First-principles data

[r²SCAN] amorphous InGaZnO₄ generated with a cooling rate of 3 K/ps, O atom (bonded to 1 In, 1 Ga and 2 Zn; 3.06 Å from the defect) at interstitial H (charge -1; as H on metal; nearest metals Zn at 1.8 Å, In at 2.0 Å, In at 2.4 Å, Ga at 2.7 Å and Ga at 2.7 Å) (remark: not checked against measurements; a learned potential made the glass; usually not the lowest form at this charge; without the cell's charged background, about 0.2 eV higher per unit of positive charge; with the core hole its sign may differ): initial-state O 1s binding-energy shift (relative to its element's mean in the defect-free film) = -0.06 eV, initial-state O 1s binding-energy shift (relative to the same atom without the defect) = -0.06 eV